Computed values

Compound & Functional & Remark & Formation energy (against CH4(g), H2O(g) and H2(g)) [eV] \\
\hline
CCCH2CH2CO adsorbate on Ir(100) & rev-vdW-DF2 & this method missed its lab check & 3.88 \\